{"formula": "ordered Sr0.5Ca0.5ZrO3", "sg": "Fm-3m", "xc": "DFT (PBEsol)", "CBM effective mass [m_0]": 0.49}
{"formula": "HfS2", "case": "sheet", "xc": "DFT (PBEsol)", "CBM effective mass [m_0]": 0.39}
{"formula": "S5SeZn6", "sg": "P3m1", "xc": "PBE+rVV10L", "CBM effective mass [m_0]": 0.15}
{"formula": "ordered CsTlBr1.5Cl1.5", "sg": "Fmm2", "case": "+1.6% uniaxial strain parallel to [010]", "xc": "r2SCAN+D4", "CBM effective mass [m_0]": 0.29}
{"formula": "nickel germanate (Ni2GeO4)", "sg": "Fd-3m", "xc": "DFT (r2SCAN)", "remark": "doubtful", "CBM effective mass [m_0]": 0.36}
{"formula": "monoclinic cesium dihydrogen phosphate", "sg": "P21/m", "case": "-1.5% (001) biaxial strain", "xc": "DFT (PBE)", "CBM effective mass [m_0]": 0.48}
{"formula": "NaLi7O4", "sg": "Cm", "case": "+1% biaxial strain in the (010) plane, other dimensions held", "xc": "DFT (PBEsol)", "CBM effective mass [m_0]": 0.64}
{"formula": "O6Si2Sn", "sg": "C2", "case": "keeping the Si2GeO6 lattice", "xc": "mBJ", "CBM effective mass [m_0]": 0.71}
{"formula": "W3MoO8", "sg": "Imm2", "xc": "rev-vdW-DF2", "CBM effective mass [m_0]": 0.65}
{"formula": "AlBi2FeO6", "sg": "R3", "xc": "DFT (PBE)", "remark": "doubtful", "CBM effective mass [m_0]": 8.00}
{"formula": "ordered K0.5Na0.5Cl", "sg": "P-3m1", "case": "(0001) biaxial strain, ε_∥ = +1.5%, ε_⊥ = 0", "xc": "DFT (PBE)", "CBM effective mass [m_0]": 0.43}
{"formula": "ordered HfSn0.5Ge0.5O4", "sg": "Cmmm", "case": "(001) biaxial strain, ε_∥ = +1%, ε_⊥ = 0", "xc": "SCAN", "CBM effective mass [m_0]": 0.34}